| crystal | space group | case | method | remark | result | measured |
|---|---|---|---|---|---|---|
| Ga3PAs2 | I-4m2, no. 119 | - | PET-OMat-S (machine-learned potential) | - | E_form -0.35 eV atom⁻¹ | - |
| La2HfRh4Si3 | P-4m2 | on the lattice of La2HfRh4Ge3 | BEEF-vdW | - | DOS within ~0.2 eV of EF 0.545 states/eV per atom | - |
| Mg2ScAg | I4/mmm | - | PBEsol | - | cell volume per atom 20.2 A^3/atom | - |
| Zr3Pt4Sb2As2 | I-42m, no. 121 | - | MACE-MPA-0 (machine-learned potential) | - | Hill-averaged shear modulus GH 34.11 GPa; Hill-averaged Young's modulus 92.97 GPa; C11 155.3 GPa; C12 82.51 GPa; C13 100.7 GPa; C33 138.9 GPa | - |
| A15 triniobium germanide | - | -1% biaxial strain parallel to (111) | r²SCAN | - | unit cell dimension a 5.133 Å; D_calc 8.630 g/cc; mean NN distance 2.642 Å | unstrained Nb3Ge (Cr3Si type, Pm-3n): a = 5.167 Å (Ge-rich limit of homogeneity range); unstrained Nb3Ge (β-W type, Pm-3n): density 8.47 g/cm³ (X-ray density) |
| Pd-Co-In compound Pd3Co2In2 | C2/m, no. 12 | +3% biaxial strain parallel to (100) | PET-OMat-S (machine-learned potential) | - | cell volume per atom 15.9 A^3/atom | - |
| changchengite (IrBiS) | - | -1.2% strain applied along the [001] axis | PBEsol | doubtful | direction-averaged hole mass mh (harmonic mean) 0.397 m₀ | - |
| Ti2FeF9 (titanium iron fluoride) | P-3m1, no. 164 | - | WC | - | net spin moment 0.25 μ_B/atom | - |
| Ca2SnBiO6 (calcium tin bismuth oxide) | R3, no. 146 | - | HSE06 | doubtful: it includes the strain energy of another functional's geometry | E_form -2.02 eV atom⁻¹ | - |
| Ni4Ge | P-1 | on the lattice of Pd4Ge | PBEsol | - | mean NN distance 2.503 Å; avg. NN distance at the Ni site (12 neighbors) 2.768 Å | - |
| Ca-Y-Zn-Ga compound CaYZn2Ga2 | P-3m1, no. 164 | - | SevenNet-l3i5 (machine-learned potential) | - | compression modulus 54 GPa | - |
| BaAl4O7 (barium aluminum oxide) | C2/c, no. 15 | +3.6% strain applied along the [001] axis | HSE06 | - | calculated minimum direct energy gap 5.590 eV; strain energy Es 9.045 meV atom⁻¹; uniaxial normal stress (compression negative) 5.954 GPa | - |